Substitutional sodium on the cadmium site (Na_Cd) in Cd2Se3Zn [Pnma, No. 62] was studied in r2SCAN+rVV10, against HSE06's band edges, where its acceptor energy level EA measured from the top of the valence band equals 0.32 eV and its depth of the defect's deepest level from the nearer band edge equals 0.32 eV.
Bi5O36PbPtSc5Sr12 [P1, No. 1] was studied in r2SCANh, where its enthalpy of formation equals -2.51 eV per atom.
Na3Se4V [I-42d, No. 122] was studied in r2SCAN+rVV10, where its enthalpy of formation equals -1.09 eV per atom.
Within r2SCAN+U+rVV10, Ni(BF4)F [I-4] is found to have a shear modulus of 22 GPa and a Young's modulus of 52 GPa.
The (11-20) surface of V3GaSi5 [P3121] was studied in r²SCAN, where its surface energy σ equals 2.23 J/m^2.
AgF6V [C2/m, No. 12] (compare: structure) was studied in PBEsol against the same structure relaxed again, where its PBEsol energy relative to the lower-energy structure in its trial report equals 4 meV/atom.
Within r2SCAN+rVV10, Pd33Se4 [P4/mmm, No. 123] (remark: the magnetic order is undecided) is found to have a net spin moment of 0.11 μB per atom.
K3Mo4O12 [R-3] was studied in HSE, where its net spin moment equals 0.16 μB per atom.
Within r²SCAN, HfSbSeSi4TiZr [Amm2, No. 38] is found to have a net spin moment of 0.00 μB per atom.
PtAu18Al18S35 [P3m1] was studied in B3LYP, where its net spin moment equals 0.00 μB per atom.
Within r2SCAN+rVV10, BeCuGaHgTe4 [I-4, No. 82] is found to have a V/N of 27.3 Å³ per atom.
Within a search for surface states (r2SCAN+rVV10), ordered ZnBe2Se0.5S2.5 [Cm, No. 8] (remark: may differ on a face or cut of like energy) is found to have a computed surface electronic gap from a semilocal exchange-correlation functional of 3.01 eV.